| crystal | symmetry | functional | remark | formation enthalpy [eV/atom] | measured |
|---|---|---|---|---|---|
| AgNb2B6 | P6/mmm | DFT (PBEsol) | - | -0.26 | - |
| InGa5N4As2 | P1 | PET-OMat-S (machine-learned potential) | - | -0.19 | - |
| ScPtNiZn | I-4m2 | SCAN+rVV10 | - | -0.81 | - |
| CuHg2GaSe4 | I-42m | DFT (LDA) | doubtful: it includes the strain energy of another functional's geometry | -0.30 | - |
| Ti2WGe2Si4 | C222 | DFT (r2SCAN) | - | -0.36 | - |
| MgVGe | P4/nmm | BLYP | - | -0.23 | - |
| MgHf2Sn | P4/mmm | DFT (PBEsol) | - | -0.21 | - |
| Ca4Zn | I4/mmm | AM05 | - | -0.02 | - |
| AgPtCu | P4/nmm | optB88-vdW | - | -0.06 | - |
| Sc2SeS | R-3m | DFT (LDA) | - | -2.03 | - |
| NbAl3 | P4/mmm | PET-OMat-S (machine-learned potential) | - | -0.14 | NbAl3 (I4/mmm): formation enthalpy -28.4 kcal/mol (298 K) |
| CoSnSb | F-43m | N12 | - | -0.21 | - |
| Mg6S2Te3Se | P1 | hybrid DFT (HSE06) | - | -1.24 | - |
| Hf5SnSe12 | F222 | AM05 | doubtful: it includes the strain energy of another functional's geometry | -1.11 | - |
| MnAlH6 | R-3 | DFT (PBEsol) | - | 0.16 | - |
| Sr3CaAu4P4 | C2/m | r2SCAN+SOC | - | -1.05 | - |
| TiFeO3 | Amm2 | LAK | doubtful: it includes the strain energy of another functional's geometry | -2.59 | TiFeO3 (ilmenite, R-3): formation enthalpy -295.6 kcal/mol (298 K) |
| Y2ScGaN4 | Pmmm | hybrid DFT (HSE06) | - | -1.27 | - |
| CdInAlSe3Te | P1 | PET-OMat-S (machine-learned potential) | - | -0.63 | - |
| CaCuN | P42/mmc | SCAN | doubtful: it includes the strain energy of another functional's geometry | -0.64 | - |
| LaAu5 | P6/mmm | DFT (r2SCAN) | - | -0.49 | - |
| Ta2W3C2N3 | P3m1 | DFT (PBEsol) | - | -0.63 | - |
| Cd2Sn2BiAs3 | C2 | PET-MAD-S 1.6 (machine-learned potential) | - | -0.12 | - |
| ZrNbNiSi3 | Amm2 | PET-OMat-S (machine-learned potential) | - | -0.50 | - |
| TaMn4Rh | F-43m | MS0 | - | 0.00 | - |
| CsAuTe3 | C2/c | vdW-DF-cx | doubtful: it includes the strain energy of another functional's geometry | -0.38 | - |
| Pb3Zn3Te4Se2 | P1 | rVV10 | - | -0.28 | - |
| La4TeSe3At4 | Cm | HSE06+D3(BJ) | - | -1.96 | - |
| Au2CdSiSe2STe | Cm | DFT (PBEsol) | - | -0.19 | - |
| V4GaSiC2 | P-6m2 | hybrid DFT (HSE06) | - | -0.66 | - |
| LiCuGa2Se4 | I-4 | vdW-DF | - | -0.74 | - |
| Ga4Al4TeSe7 | P3m1 | r2SCAN+D3(BJ) | - | -0.71 | - |